hybrid DFT (HSE06) run on Sn3Ge12Si in P3m1, neutral v(Sn) center (site 3 of 3), 48-atom cell finished: calculated highest occupied to lowest unoccupied eigenvalue gap = 0.000 eV
rev-vdW-DF2 run on InGa7TeSe7 in P1, neutral v(Se) center (site 5 of 7), 32-atom cell finished: calculated highest occupied to lowest unoccupied eigenvalue gap = 0.192 eV, calculated max. energy gap near EF = 0.202 eV
vdW-DF3-opt2 run on PbSnS2 in C2/m, neutral v(Sn) center (site 3 of 3), 48-atom cell (remark: doubtful: the cells may differ in a second way, such as a distortion that only some of them made, so their differences needn't come from the stated change) finished: calculated highest occupied to lowest unoccupied eigenvalue gap = 0.000 eV
DFT-LDA run on Ga7P3As4 in Imm2, neutral v(As) center (site 1 of 4), 28-atom cell finished: calculated highest occupied to lowest unoccupied eigenvalue gap = 0.000 eV
HISS run on Gd4Nb4PO15 in P1 finished: calculated highest occupied to lowest unoccupied eigenvalue gap = 1.923 eV, largest on-site spin moment = 6.949 Bohr magnetons
hybrid DFT (HSE06) run on CdHg3Se4 in I-42m, Bi substituting for Se, 1 in 16 (remark: doubtful: the moment doesn't fit the electron count, so bands are partly filled on this k-mesh) finished: calculated highest occupied to lowest unoccupied eigenvalue gap = 0.000 eV, net spin magnetic moment per cell = 0.750 Bohr magnetons, largest on-site spin moment = 0.215 Bohr magnetons
DFT (r2SCAN) run on HgZn3S3Te in R3m finished: calculated highest occupied to lowest unoccupied eigenvalue gap = 0.000 eV
hybrid DFT (HSE06) run on filled beta-Mn-type Mo3Pt2N, In(Mo) center, 1 in 12 finished: calculated highest occupied to lowest unoccupied eigenvalue gap = 0.000 eV
DFT (PBEsol) run on Ga4Al3N5P2 in Cm, neutral v(N) center (site 5 of 5), 28-atom cell finished: calculated highest occupied to lowest unoccupied eigenvalue gap = 0.000 eV
hybrid DFT (HSE06) run on GeSi4 in I41/a, As(Ge) center, 1 in 8 finished: calculated highest occupied to lowest unoccupied eigenvalue gap = 0.000 eV
DFT (r2SCAN) run on Sc2ZnVO6 in P1, N(O) center (site 3 of 6), 1 in 18 finished: calculated highest occupied to lowest unoccupied eigenvalue gap = 0.769 eV
HSE06+D3(BJ) run on WMoSSe2Te in P3m1, Sb substituting for Se (site 2 of 4), 1 in 12 (remark: doubtful: the moment doesn't fit the electron count, so bands are partly filled on this k-mesh) finished: calculated highest occupied to lowest unoccupied eigenvalue gap = 0.000 eV, net spin magnetic moment per cell = 0.504 Bohr magnetons, largest on-site spin moment = 0.374 Bohr magnetons
vdW-DF2 run on Cd3HgSe2Te2 in Amm2, As(Te) center, 1 in 8 finished: calculated highest occupied to lowest unoccupied eigenvalue gap = 0.000 eV
AM05 run on Sr2HfPbO6 in P21/c, F(O) center (site 2 of 3), 1 in 24 finished: calculated highest occupied to lowest unoccupied eigenvalue gap = 0.000 eV
DFT-LDA run on 2H-WTe2 in P63/mmc, Na substituting for W, 1 in 8 finished: calculated highest occupied to lowest unoccupied eigenvalue gap = 0.000 eV
DD-RSH-CAM run on K3LaF6 in C2/m, Ti(La) center, 1 in 4 finished: calculated highest occupied to lowest unoccupied eigenvalue gap = 8.617 eV, net spin magnetic moment per cell = 1 Bohr magnetons, largest on-site spin moment = 0.921 Bohr magnetons
DFT (PBEsol) run on In4Al3As4Sb3 in Imm2, neutral v(As) center (site 4 of 4), 28-atom cell finished: calculated highest occupied to lowest unoccupied eigenvalue gap = 0.000 eV
r2SCAN0 run on In2Ga4PAs5 in Cm, neutral v(As) center (site 5 of 5), 36-atom cell finished: calculated highest occupied to lowest unoccupied eigenvalue gap = 0.000 eV
DFT-LDA run on SnPt3S4Se4 in P3m1, neutral S(Pt) center (site 2 of 3), 48-atom cell finished: calculated highest occupied to lowest unoccupied eigenvalue gap = 0.000 eV
BEEF-vdW run on In7As5Sb2 in Cm, S(As) center (site 1 of 5), 1 in 15 finished: calculated highest occupied to lowest unoccupied eigenvalue gap = 0.000 eV
HSE06+D3(BJ) run on SnPtS2Te2 in Pm, Br(Te) center (next to 1 Pt and 2 Sn), 1 in 8 finished: calculated highest occupied to lowest unoccupied eigenvalue gap = 0.000 eV, calculated max. energy gap near EF = 0.548 eV
hybrid DFT (HSE06) run on scheelite-type ScVO4, Cr(V) center, 1 in 4 finished: calculated highest occupied to lowest unoccupied eigenvalue gap = 2.473 eV, net spin magnetic moment per cell = 1 Bohr magnetons, largest on-site spin moment = 1.017 Bohr magnetons
hybrid DFT (HSE06) run on Au3SnP7 in P21/m, Sb substituting for Sn, 1 in 4 finished: calculated highest occupied to lowest unoccupied eigenvalue gap = 0.000 eV
r2SCAN0 run on K2IrF6 in P-3m1 finished: calculated highest occupied to lowest unoccupied eigenvalue gap = 3.249 eV, largest on-site spin moment = 0.654 Bohr magnetons